Mg3Pt2In2 [R-3m]; r2SCAN meta-GGA; bulk modulus: 97 GPa
YSc2As3 [I4/mmm]; r2SCAN meta-GGA; bulk modulus: 87 GPa
MgRhNiIn [F-43m]; r2SCAN meta-GGA; bulk modulus: 139 GPa
Ba6MgAg [I4/mmm]; PET-OMat-S (machine-learned potential); bulk modulus: 10 GPa
BiI2 [C2/m]; rev-vdW-DF2; bulk modulus: 13 GPa
Pt3AgIn2 [P4/mmm]; DFT (PBEsol); bulk modulus: 173 GPa
Mo2RhCo [P4/mmm]; MACE-MPA-0 (machine-learned potential); bulk modulus: 272 GPa
La3Hg3Bi4 [I-43d]; MACE-MPA-0 (machine-learned potential); bulk modulus: 49 GPa
Sb2B2P3As [P3m1]; DFT (PBEsol); bulk modulus: 74 GPa
RePdO4 [P21/c]; SevenNet-l3i5 (machine-learned potential); bulk modulus: 118 GPa
BiAlCl6 [R-3]; SevenNet-0 (machine-learned potential); bulk modulus: 20 GPa
Hf2CoRh [P4/mmm]; r2SCAN meta-GGA; bulk modulus: 185 GPa
TiMo6Cr [Cmmm]; DFT (PBEsol); bulk modulus: 257 GPa
Ni3Au [Pm-3m]; EAM (force field); bulk modulus: 146 GPa
Hg2STe [Pmc21], on the lattice of Cd2STe; PET-OMat-S (machine-learned potential); bulk modulus: 45 GPa
In7Pb5 [Pmm2]; DFT (PBEsol); bulk modulus: 45 GPa
Cd2Al2SiGeO8F2 [C2]; HSE06 hybrid DFT; bulk modulus: 136 GPa
KZnCoH6 [P312]; r2SCAN meta-GGA; bulk modulus: 41 GPa
Ti4InSnC2 [P-6m2]; r2SCAN meta-GGA; bulk modulus: 142 GPa
ZrIn3 [I4/mmm]; DFT (PBEsol); bulk modulus: 88 GPa
Cu2CdSnSe3Te [Ama2]; PET-OMAD-S (machine-learned potential); bulk modulus: 55 GPa
SrTaAsO6 [P312]; MACE-MPA-0 (machine-learned potential); bulk modulus: 94 GPa
CoGe2 [I4/mmm]; HSE06 hybrid DFT; bulk modulus: 137 GPa
CsScSe2 [C2/c]; r2SCAN meta-GGA; bulk modulus: 12 GPa